First-principles data

Q: What does DFT (PBEsol) give for AlGa5Si6P6 (space group Cm)?
A: The bulk modulus K is 87 GPa.

Task: estimate the DFT (PBEsol) result for Ir substituting for Co (next to 9 Co and 3 Ni) in Co3Ni2Cu2 (space group R3m) (16.7% Ir).
Answer: DOS near EF (about ±0.4 eV) 1.052 states/eV per atom, near-EF spin polarization -50.86 %, net spin magnetisation per cell 10.54 μ_B and maximum local spin moment 1.711 μ_B

Q: What does B1WC give for a neutral Al interstitial in CaAlAsO (space group P63mc) (32-atom cell) (remark: doubtful)?
A: The net spin magnetisation per cell is 0.499 μ_B and the maximum local spin moment is 0.023 μ_B.

Q: What does PET-MAD-S 1.6 (machine-learned potential) give for Ta2VMo3 (space group P4/mmm)?
A: The isotropic shear modulus μ (Hill approximation) is 69.28 GPa, the VRH Young's modulus is 184.1 GPa, the elastic modulus C11 is 301.5 GPa, the elastic modulus C12 is 117.1 GPa, the elastic modulus C13 is 118.1 GPa and the elastic modulus C33 is 299.2 GPa.

Q: What does r2SCAN+SOC give for AgZnGaTe3 (space group Cm)?
A: The computed width of the largest electronic gap close to EF is 0.376 eV and the computed electronic gap between occupied and empty levels is 0.376 eV.

Task: estimate the SCAN+rVV10 result for the (11-20) face of MgVN2 (space group No. 166) (film thickness 5.8 Å) (remark: doubtful: it includes the strain energy of another functional's geometry).
Answer: γ_surf 2.3 J/m2

Q: What does DFT (PBEsol) give for Ru substituting for Nb in WC-type NbN (space group P-6m2) (1 in 18)?
A: The substitution energy is 3.7 eV.

Q: What does SevenNet-0 (machine-learned potential) give for Hf3PtAl3Ge2 (space group No. 189) (remark: without LO-TO splitting)?
A: The top zone-centre optical mode is 329 cm^-1.

Task: estimate the DFT (PBEsol) result for the Ge_Sb defect in Nb2CSb (space group No. 166) (1/13 substitution) (remark: doubtful).
Answer: substitution energy 0.0 eV

Task: estimate the DFT (r2SCAN) result for Sr4SnO6 (space group No. 167).
Answer: computed width of the largest electronic gap close to EF 3.736 eV and computed electronic gap between occupied and empty levels 3.736 eV

Task: estimate the hybrid DFT (HSE06) result for the (111) face of Co6BSn2 (space group No. 225) (film thickness 12.9 Å).
Answer: net magnetic moment μ 1.1 μ_B/atom

Q: What does DFT (r2SCAN) give for ordered Si0.75Ge0.25C (space group No. 38)?
A: The crystal density is 3.806 g/cm3, the ⟨dNN⟩ is 1.878 Å, the lattice constant a is 3.112 Å, the unit-cell edge length b is 7.514 Å, the unit-cell parameter c is 7.648 Å and the mean separation ⟨d⟩ between silicon and its 4 closest neighbors is 1.891 Å.

Q: What does SevenNet-l3i5 (machine-learned potential) give for BaAl2Ti2O8 (space group No. 147)?
A: The bulk modulus K is 66 GPa.

Task: estimate the HSE06+D3(BJ) result for TaOBr2I (space group No. 12) (remark: doubtful: it includes the strain energy of another functional's geometry).
Answer: ΔEf -1.6 eV per atom

Q: What does hybrid DFT (HSE06) give for Rh2Pd7 (space group P-31m) (remark: doubtful: it includes the strain energy of another functional's geometry)?
A: The ΔEf is 0.1 eV per atom.

Q: What does WC give for the (010) face of ordered Ga2Se1.5Te1.5 (space group No. 8) (film thickness 4.0 Å) (remark: doubtful: it includes the strain energy of another functional's geometry)?
A: The γ_surf is 0.3 J/m2.

Q: What does hybrid DFT (HSE06) give for the (110) face of L21 ZrPd2In (film thickness 4.6 Å) (remark: doubtful: it includes the strain energy of another functional's geometry)?
A: The γ_surf is 1.4 J/m2.

Q: What does rVV10 give for VSn3SSe7 (space group No. 6)?
A: The DOS near EF (about ±0.4 eV) is 0.382 states/eV per atom, the near-EF spin polarization is 26.76 % and the maximum local spin moment is 0.694 μ_B.

Q: What does DFT (r2SCAN) give for the P_Si defect in La4SiAs2Se (space group No. 10) (1/4 substitution)?
A: The lattice constant a is 7.568 Å, the unit-cell edge length b is 4.373 Å, the unit-cell parameter c is 7.577 Å, the mean dopant-site bond length (CN = 6) is 3.064 Å and the per-atom volume change ΔV/V0 is -0.557 %.

Q: What does hybrid DFT (HSE06) give for the (010) face of ScAgF4 (space group No. 14) (film thickness 10.3 Å) (remark: doubtful: it includes the strain energy of another functional's geometry)?
A: The γ_surf is 0.5 J/m2.

Q: What does hybrid DFT (HSE06) give for the (001) face of BeTlBr3 (space group No. 12) (film thickness 21.7 Å)?
A: The computed lowest direct bandgap is 4.824 eV.

Task: estimate the DFT (PBEsol) result for the (110) surface of TaCu5 (space group P4/mmm) (3.8 Å film).
Answer: DOS near EF (about ±0.2 eV) 0.732 states/eV per atom

Q: What does DFT (r2SCAN) give for the (001) face of Ru2Si (space group No. 12) (film thickness 5.4 Å)?
A: The DOS near EF (about ±0.2 eV) is 0.912 states/eV per atom.

Task: estimate the DFT (PBEsol) result for the Re_Al defect (next to 1 N) in Al6C3N2 (space group No. 166) (1/24 substitution).
Answer: substitution energy 3.9 eV